Within r²SCAN + spin-orbit coupling + Boltzmann transport, Ti2Rh (I4/mmm) (remark: the same calculation in r2SCAN missed its lab check) is found to have an electron mean free path λ along a at 295 K, from the ρλ product and the phonon-limited resistivity of 15.9 nm, an electron mean free path λ along c at 295 K, from the ρλ product and the phonon-limited resistivity of 13.9 nm, a current-weighted electron mean free path along the a axis at 295 K of 16.3 nm and a λe along c (current-weighted, T = 295 K) of 15.3 nm.
An arsenic-for-oxygen substitution (AsO) in monoclinic ZrO2 (P2_1/c, No. 14) (charge +2, spin 1/2, on the O site with 3 Zr at a mean 2.09 Å, about C1 symmetry, nucleus: Zr with 6 O at 2.05 to 2.21 Å and 1 As at 2.58 Å, 2.58 Å from the atom with the most spin) was studied in HSE06 (remark: this charge is never the stable one; the isotropic part is numerically unsure by about 3 MHz; the isotropic part lacks core polarization), where its ⁹¹Zr Fermi contact term A_iso equals -6.85 MHz.
Within ωB97M-V without VV10//ωB97X-D3(BJ), gaseous BF2(NH2) (name: aminodifluoroborane) (remark: not checked against measurements) is found to have a mean static electronic polarizability ⟨α⟩ of 3.68 Å³.
Within rev-vdW-DF2, adsorbed CH3NCH on Si-terminated TaSi2(10-12) is found to have a closest C(ads)–Si(surf) contact of 1.92 Å, a closest C(ads)–Ta(surf) contact of 2.31 Å, a closest N(ads)–Si(surf) contact of 1.86 Å, a closest N(ads)–Ta(surf) contact of 2.31 Å, an intra-adsorbate C–H bond length of 1.10 Å and a longest C-N bond length in the adsorbate of 1.50 Å.
Within optB88-vdW//r²SCAN+rVV10, the reaction O-H* + Ru(EtCp)2 → O-Ru(EtCp)* + EtCpH (Ru(EtCp)2 = bis(ethylcyclopentadienyl)ruthenium) at a full inhibitor layer of (dimethylamino)trimethylsilane (bound by SiMe3(NMe2) + H* → SiC3H9* + C2H7N; 2.5 per nm²) on a-HfO2 with a surface OH coverage of 6.7 per nm² (A = 1.19 nm² per cell) (remark: not checked against measurements; an unconfirmed saddle; one patch of a glass that a learned potential made) is found to have a ΔETS (vs. separated reactants) of 1.94 eV, an activation energy Ea referenced to the adsorbed state of 3.10 eV and a TS energy on the inhibited surface relative to that on the uninhibited surface, each at its best site of 1.54 eV.
a free-standing (100) film of 6 cation layers cut from β (C2/m) Ga2O3 (indexed on a 12.2 × 3.0 × 5.8 Å cell, 2×1 cell, with 1 × (3 O replaced by 2 N) on each face per 35 Å² cell) was studied in r²SCAN+rVV10 (remark: not checked against measurements), where its (d_1,2 − d_bulk)/d_bulk for cation planes numbered from the surface (mean over both sides of the slab) equals -1.2 %, its (d_2,3 − d_bulk)/d_bulk for cation planes numbered from the surface (mean over both sides of the slab) equals -0.1 % and its (d_3,4 − d_bulk)/d_bulk for cation planes numbered from the surface (mean over both sides of the slab) equals -0.1 %.
wurtzite Al0.75Sc0.25N with Lu on 8.33% of the cation sites (stress-free, one quasi-random Al32Sc12Lu4N48 cell, lowest unconstrained path found for polarization reversal in 48 formula units) was studied in HSE06 on r²SCAN+rVV10 geometries, where its computed band-gap energy (at the transition state) equals 3.94 eV.
Within B2GP-PLYP-D3(BJ)//ωB97X-D3(BJ), gaseous AuBr2⁺ (singlet, rearranged, cation of: gold dibromide) (remark: a ground state's spin is unsure; the ion may have a lower form) is found to have an electronic energy difference (triplet minus singlet) of 0.14 eV.
Within ωB97M-V//ωB97X-D3(BJ), the gas-phase dissociation SnH2Me2⁻ → SnH2Me⁻ + CH3 (remark: not checked against measurements; the ion is at best metastable) is found to have a 0 K dissociation energy of 0.52 eV.
Within r²SCAN + spin-orbit coupling + Boltzmann transport with a constant mean free path, LiZrSe2 (P-3m1, No. 164) (structure optimized with r2SCAN) (remark: the same calculation in r2SCAN missed its lab check; the lattice has imaginary phonons at 295 K in one or more functionals; so anisotropic that a polycrystal's value can lie far from the mean) is found to have an ordinary low-field Hall coefficient RH for B ∥ a at 295 K (negative for electrons) of -2.14 ×10⁻¹⁰ m³/C, an ordinary Hall coefficient R0 in the low-field limit (T = 295 K, H ∥ c, negative for electrons) of -3.89 ×10⁻¹⁰ m³/C and a direction-averaged ordinary low-field Hall coefficient RH at 295 K (negative for electrons) of -2.72 ×10⁻¹⁰ m³/C.
Within transition-state theory on optB88-vdW//r²SCAN+rVV10, the reaction Mo(NMe2)4 → C8H23MoN4* + H* (by C-H scission; Mo(NMe2)4 = tetrakis(dimethylamido)molybdenum) at a full inhibitor layer of aniline (bound by aniline → C6H6N* + ½ H2; 2.6 per nm²) on bare Mo(110) surface (1.54 nm² periodic slab, gas held at 10 Pa) (remark: not checked against measurements; an unconfirmed saddle; assumes that the H is carried off; other bonds change too; the inhibitors move aside, over an unknown barrier; with estimated vibrations) is found to have a lg(r_net / s⁻¹) per site, competing pathways excluded, T = 150 °C of -14.1, a lg(r_net / s⁻¹) per site, competing pathways excluded, T = 250 °C of -12.4 and a lg(r_net / s⁻¹) per site, competing pathways excluded, T = 350 °C of -11.3.
the reaction TaI5(g) + 7/3 [AlCl3]2(g) + 7 H2(g) → Al3Ta(s) + 5/3 AlI3(g) + 14 HCl(g) was studied in RPBE//rev-vdW-DF2 (remark: this method missed its lab check, putting depositions too far uphill), where its ΔEel for the reaction equals 13.07 eV, its thermodynamic driving force as ΔG of reaction at 200 °C, each gas at 1 bar equals 9.13 eV, its thermodynamic driving force as ΔG of reaction at 300 °C, each gas at 1 bar equals 8.33 eV and its thermodynamic driving force as ΔG of reaction at 400 °C, each gas at 1 bar equals 7.55 eV.